indium gallium zinc oxide (InGaZnO4) (space group P2/m), (Ga_{Zn} + O_{i}) complex, Ga and Zn ordered in rows, charge -1, on the O site with 2 Ga at 1.89 to 1.90 Å and 2 Zn at 1.99 to 2.34 Å, atom: Ga with 6 O at 1.82 to 2.30 Å, part of the defect | HSE06 ΔSCF on r2SCAN geometries (remark: such values missed their lab check, which had only other elements) | binding-energy shift of the Ga 2p photoemission peak from its position in the defect-free material: -1.16 eV
α-quartz silicon dioxide (space group P3221), Zn_{Si} defect, growth conditions chosen to minimise the dopant's formation energy, chemical potentials of -2.3 eV (Zn) and -6.86 eV (Si) referenced to the elements | r2SCAN with HSE06 band edges + a polaron self-interaction correction (remark: not converged with the cell's size; not checked against measurements) | formation energy in the -1 charge state with the Fermi level at the valence band maximum: 6.63 eV | defect formation enthalpy with the Fermi energy at midgap: 2.73 eV
otherwise H-terminated Si(001)-(2×1), reaction Si3H8(g) → Si2H5* + SiH3* (dissociative adsorption; Si2H5 goes to the Si atom and SiH3 to the Ge atom) at neighbouring atoms of two dimers in one row (bare Si and bare Ge), in-plane supercell area 2.36 nm² | r2SCAN+rVV10 (remark: this method missed its lab check on barriers; a lower path may exist) | activation barrier from the adsorbed state: 0.31 eV | energy of the transition state above the separated reactants: -0.33 eV | reverse barrier: 2.21 eV | overall activation energy, largest rise from any state to a later one: 0.31 eV
initially unpassivated aluminum (100) surface with chlorine adsorbed to an areal density of 6.3 atoms/nm², 1.27 nm² slab cell | rev-vdW-DF2//r2SCAN+rVV10 (remark: a rebuilt layer, which a real surface needn't reach; r2SCAN+rVV10 missed its lab check on level shifts) | work function (WF): 5.49 eV | work-function difference, modified minus unmodified surface: 1.05 eV
a-Ga-Zn-O (cation ratio Ga:Zn = 1:1), O vacancy holding one H (charge 0; as H on metal; the missing O was bonded to 2 Ga and 2 Zn; nearest metals Ga at 1.6 Å, Ga at 1.7 Å, Zn at 2.1 Å, Zn at 2.4 Å and Zn at 2.9 Å) | LAK on r2SCAN geometries (remark: not checked against measurements; a learned potential made the glass; this form is never the stable one in HSE06) | root-mean-square width of the entire electron spin resonance spectrum arising from indium, gallium and hydrogen hyperfine interactions: 32.0 mT | RMS field spread σB of the whole In, Ga and H EPR hyperfine pattern about its center of gravity (largest single-nucleus contribution excluded): 4.7 mT | PR_spin (fraction of cell, ≈160 atoms): 0.066
an adlayer of atomic H on Si-terminated IrSi(011) (axes b < a < c), 1.57 nm² cell | rev-vdW-DF2 (remark: at best metastable in rev-vdW-DF2) | work function at a coverage of 20.3 per nm²: 4.35 eV | mean net charge per adsorbate from Bader analysis, coverage 20.3 per nm²: -0.20 e | work function at a coverage of 22.9 per nm²: 4.24 eV | mean net charge per adsorbate from Bader analysis, coverage 22.9 per nm²: -0.19 e | work function at a coverage of 23.5 per nm²: 4.32 eV | mean net charge per adsorbate from Bader analysis, coverage 23.5 per nm²: -0.19 e
amorphous oxide with a metal composition of In:Ga:Zn = 1:2:1, In atom (bonded to 5 O at 2.06 to 2.23 Å), quenched sample no. 1, free of defects | LAK on r2SCAN geometries (remark: such values missed their lab check, which had only other elements; a learned potential made the glass) | quadrupole coupling constant C_Q of ¹¹⁵In: -206 MHz
W_Se + V_Se pair on opposite faces of a free-standing 2H-WSe2 monolayer | dielectric-dependent range-separated hybrid r2SCAN | thermodynamically stable charge state with the Fermi level at mid-gap: 0.00 e | stable charge state, max.: 1 e | minimum stable charge state: -1 e
titanium trialuminide (Al3Ti) (space group I4/mmm), Ti_{i} defect, D0_22 structure | r²SCAN (remark: not checked against measurements; its lowest form is Ti on Al's site plus Al interstitial; uses lower magnetic states in which it wasn't relaxed) | activation volume of migration along the c axis: 4.4 Å3 | attempt frequency ν* along the c axis (Vineyard): 16 THz | absolute value of the imaginary vibrational frequency at the transition state for the jump along the c axis: 2.8 THz
gas-phase dissociation IrCp(chd) → Ir(chd) + Cp, chd: 1,3-cyclohexadiene | r2SCAN-D4//ωB97X-D3(BJ) (remark: not checked against measurements) | bond dissociation energy at 0 K: 5.21 eV
surface reaction C2H4(ads) + O(ads) → CH2CH(ads) + OH(ads) on Rh(211) | harmonic transition-state theory on optB88-vdW//rev-vdW-DF2 (remark: the same calculation in rev-vdW-DF2 missed its lab check on barriers) | log10 of the forward rate constant in site⁻¹ s⁻¹ at 200 °C and unit coverages: 0.2 | log10 of the forward rate constant in site⁻¹ s⁻¹ at 300 °C and unit coverages: 2.3 | log10 of the forward rate constant in site⁻¹ s⁻¹ at 400 °C and unit coverages: 3.8 | log₁₀(k_−1/s⁻¹), reverse step, per site with θ = 1 for each reacting adsorbate, T = 300 °C: 1.3
gas-phase reaction Mo((CH3)3CN)2Cl2 → Mo(CH3C(CH3)N)((CH3)3CN)Cl2 + CH3 | ωB97M-V//PBE0-D3(BJ) (remark: not checked against measurements) | reaction enthalpy at 298 K: 250.7 kJ mol⁻¹